## monoclinic BaAlBO4 (Cm)
r2SCAN results
electronic contribution to the dielectric constant: 2.85
lattice contribution to the permittivity ε_latt: 6.78
n: 1.69
birefringence: 0.026
reflectance R (hν < Eg): 0.066
optical polarizability: 8.65 Å³ per formula unit

## Li2ZnSiO4 (P21/c), at 600 K
r2SCAN results
lattice contribution to the thermal conductivity along a within one grain of size 100 nm: 3.5 W/(m·K)
intragrain lattice thermal conductivity along b for a grain size of 100 nm: 3.0 W/(m·K)
intragrain lattice thermal conductivity along c for a grain size of 100 nm: 3.4 W/(m·K)

## monoclinic arsenic selenide (C2/m), selenium 3d5/2 core state
HSE06 results
core-electron binding energy (CEBE) measured from the VB top: 52.86 eV

## triclinic MnAl2SeS3 (P1), 600 K
r2SCAN results
lattice heat conductivity: 4.2 W/(m·K)
isotopically pure lattice thermal conductivity: 4.2 W/(m·K)
phonon thermal conductivity for a grain size of 100 nm: 2.6 W/(m·K)
lattice thermal diffusivity (D_lat): 2.4 mm²/s
CV/V: 1.76 MJ/(m³ K)
anharmonic phonon line width in % of frequency (heat-capacity-weighted average): 2.2

## tetragonal Ga2TeSe2 (I4_1md)
r2SCAN+SOC results
intrinsic conductivity per unit relaxation time (σ/τ) at T = 900 K: 6.3e-05 ×10¹⁸ per Ω m s

## orthorhombic BaAl4O7 (Pmn2_1)
r2SCAN results
maximum thickness-shear-mode (TSM) coupling coefficient k²: 5.3 %
maximum clamped-film piezoelectric constant e31,f: 0.54 C/m2
maximum energy harvesting figure of merit: 3.2 GPa

## rhombohedral AuOF (R-3)
r2SCAN results
ω_max: 683 cm-1
highest LO phonon frequency at Γ: 682 cm-1
centroid of the phonon DOS: 324 cm-1
Debye temperature from the mean lattice vibrational frequency: 622 K
width of the widest forbidden frequency range between phonon bands: 180 cm-1
zero-point vibrational energy (ZPVE): 60.3 meV atom⁻¹

## RbOH·H2O (Cmc21)
r2SCAN results
mean phonon frequency ⟨ω⟩ for Rb atoms: 76 cm-1
mean phonon frequency ⟨ω⟩ for O atoms: 322 cm-1
mean phonon frequency ⟨ω⟩ for H atoms: 1645 cm-1